Calculated properties

HSE06 run on alpha-PbO (space group P4/nmm), +4.5% shear strain between [100] and [001] finished: electron effective mass m* = 0.33 mₑ
vdW-DF-C09 run on tetragonal CaTiO3 (space group I4/mcm) (remark: doubtful) finished: electron effective mass m* = 0.75 mₑ
HSE06 run on tetragonal Ba₃ZnAs₂O (space group P4/mmm), at 0.5 GPa finished: calculated bandgap energy = 1.06 eV
r2SCAN+D3(BJ)-ATM run on Hf2Pd3Au4 (space group C2/m), +2.4% uniaxial strain along [010], other dimensions held finished: calculated bandgap energy = 0.00 eV
r²SCAN run on TiTaGe (space group P4/nmm) finished: formation enthalpy = -0.49 eV per atom
r2SCAN+D3(BJ) run on monoclinic TiMoSe₄ (space group Cm) finished: formation enthalpy = -0.89 eV per atom
PBEsol+SOC run on hexagonal Zr₆FeGaSn (space group P6̄) finished: density of states within about 0.2 eV of the Fermi energy = 1.144 states/eV per atom
PBEsol run on cubic Ta₆GeSb (space group Pm3̄) finished: volume = 17.4 Å³ per atom